Calculated properties

| Crystal | Symmetry | Method | Remark | ΔE (vs. R3m phase) [meV atom⁻¹] |
|---|---|---|---|---|
| SiC | P-6m2 | r²SCAN | doubtful: it includes the strain energy of another functional's geometry | 1482 |